| Compound | Space group | Case | Method | Result |
|---|---|---|---|---|
| 3R-NbS2 | R3m | -1% biaxial strain in the (0001) plane | HSE06+D3(BJ) | lowest optical phonon frequency at Γ (imaginary shown as negative) 241.3 cm^-1 |
| NaLi₂SbBr₆ | R-3, #148 | - | PBEsol+D3(BJ) | calculated E_gap 2.91 eV |